First-principles data

| Compound | Symmetry | Theory | Remark | Hole mass (harmonic mean over directions) [m_e] |
|---|---|---|---|---|
| HfGeSi₂O₈ | C2 | PBE | doubtful | 3.106 |
| Hf2ZrTiO8 | Pmm2 | PBE | - | 2.886 |